Calculated properties

SnTiO4 (I4_1md, no. 109) by DFT (LDA) => static ε_r 55.2
TaLaSr2O6 (R-3, no. 148) by DFT-r2SCAN => static ε_r 43.8 [observed: Sr(La0.5Ta0.5)O3 (alloy, P21/c): static permittivity 27.1 (ceramic, at 8.4 GHz)]